Computed values

potassium copper hafnium selenide (KCuHfSe3) (#11) by r2SCAN+rVV10 => total magnetic moment per atom 0.00 μB per atom
CuZn2AlSe4 (I-42m) by r2SCANh => total magnetic moment per atom 0.00 μB per atom
ullmannite-type PdSbS (P213) by PBE => total magnetic moment per atom 0.00 μB per atom
potassium thorium oxide (K4Th3O8) (#12) by PBE => total magnetic moment per atom 0.00 μB per atom
V2IrB2 (Cmmm) by r²SCAN => total magnetic moment per atom 0.00 μB per atom
potassium cobalt fluoride (KCoF3) (#221) by r2SCAN+U => total magnetic moment per atom 0.00 μB per atom
platinum rhodium oxide (PtRh2O4) (#69) by r²SCAN => total magnetic moment per atom 0.00 μB per atom
uranium oxide (U4O7) (#215) by r²SCAN => total magnetic moment per atom 0.91 μB per atom
Ca4AuHg3 (P4/mmm) by r²SCAN => total magnetic moment per atom 0.00 μB per atom
potassium tin fluoride (KSnF3) (#161) by PBE0 => total magnetic moment per atom 0.00 μB per atom
Bi2HfO4Se (#123) by vdW-DF-cx => total magnetic moment per atom 0.00 μB per atom
Rb2LiYP2 (P-4m2) by r²SCAN => total magnetic moment per atom 0.00 μB per atom
lithium scandium oxide (Li3ScO3) (#221) by r²SCAN => total magnetic moment per atom 0.00 μB per atom
terbium manganese carbide (TbMnC2) (#38) by r²SCAN (remark: 4f moments left out) => total magnetic moment per atom 0.62 μB per atom
sodium manganese tungsten chloride (NaMnWCl6) (#149) by r2SCAN+U => total magnetic moment per atom 0.00 μB per atom
lithium iron fluoride (LiFe2F6) (#65) by r2SCAN+U => total magnetic moment per atom 0.44 μB per atom
rubidium silver lutetium iodide (Rb2AgLuI6) (#225) by HSE06 => total magnetic moment per atom 0.00 μB per atom
lanthanum gold aluminum germanide (LaAuAl2Ge) (#107) by PBE => total magnetic moment per atom 0.00 μB per atom
intermetallic Sr2Rh3Ga (#194) by r²SCAN => total magnetic moment per atom 0.00 μB per atom
KAs2Te (C2/c) by r2SCAN+rVV10 => total magnetic moment per atom 0.00 μB per atom
lithium vanadium oxide (Li3V2O5) (#12) by r2SCAN+U => total magnetic moment per atom 0.00 μB per atom
BaMg(CO3)2 (#11) by r²SCAN => total magnetic moment per atom 0.00 μB per atom
CuPt-ordered In0.5Ga0.5P (#160) by r2SCANh => total magnetic moment per atom 0.00 μB per atom
lithium titanium sulfide (Li4TiS4) (#63) by r2SCAN+rVV10 => total magnetic moment per atom 0.00 μB per atom
Bi2ReO6F (#9) by r2SCAN+rVV10 => total magnetic moment per atom 0.00 μB per atom
Eu3(PO4)2 (P-3) by r2SCAN+rVV10 (remark: the magnetic order is undecided) => total magnetic moment per atom 1.62 μB per atom
cesium cobalt vanadium chloride (Cs2CoVCl6) (#51) by r2SCAN+U+rVV10 => total magnetic moment per atom 0.00 μB per atom
iron cobalt beryllium silicide (Fe2CoBeSi2) (#139) by r²SCAN => total magnetic moment per atom 0.00 μB per atom
mercury tungsten oxide (Hg2WO4) (#15) by r2SCAN+rVV10 => total magnetic moment per atom 0.00 μB per atom
lithium molybdenum oxide (LiMoO2) (#15) by r²SCAN => total magnetic moment per atom 0.00 μB per atom
Eu5As2Te (#140) by PBE => total magnetic moment per atom 4.62 μB per atom
scandium nickel carbide (Sc3NiC4) (#71) by PBE => total magnetic moment per atom 0.00 μB per atom